Computed values

the gas-phase dissociation GaMe2(dmp) → GaMe(dmp) + CH3, dmp: 3-dimethylaminopropyl / PBE0-D3(BJ)//ωB97X-D3(BJ) (remark: not checked against measurements) / bond dissociation energy D_0 3.21 eV
the reaction MoBr4(g) + 4 SiH3N(CH3)2(g) → MoSi2(s) + 4 HN(CH3)2(g) + 2 SiBr2(g) + 4 H2(g) / RPBE//rev-vdW-DF2 (remark: this method missed its lab check, putting depositions too far uphill) / ΔE<sub>el</sub> for the reaction -0.38 eV / reaction Gibbs energy at 200 °C with all gaseous species at partial pressures of 1 bar -3.14 eV / reaction Gibbs energy at 300 °C with all gaseous species at partial pressures of 1 bar -3.71 eV / reaction Gibbs energy at 400 °C with all gaseous species at partial pressures of 1 bar -4.29 eV
amorphous indium gallium zinc oxide with an atomic ratio of In:Ga:Zn = 4:2:3, In atom (bonded to 5 O at 2.06 to 2.52 Å), undefected host, quenched structure no. 4 / LAK on r2SCAN geometries (remark: such values missed their lab check, which had only other elements; a learned potential made the glass) / ¹¹⁵In NQCC (C_Q) -211 MHz
Sn-doped wurtzite Zn<sub>0.67</sub>Mg<sub>0.33</sub>O with Sn on 2.08% of cation sites and charge-compensating vacancies on 2.08% of cation sites, no applied stress, one SQS realization with cell contents Zn<sub>30</sub>Mg<sub>16</sub>SnO<sub>48</sub>, uniformly poled (one domain) / HSE06 hybrid DFT (remark: the same calculation in r2SCAN+rVV10 missed its lab check; uncertain, as one strain is very soft; linear only in small strains; functionals disagree widely) / piezoelectric strain coefficient d<sub>33</sub> 21.1 pm/V